r²SCAN run on orthorhombic MnPt4Zn5 (#51) finished: net magnetic moment = 0.00 μB per atom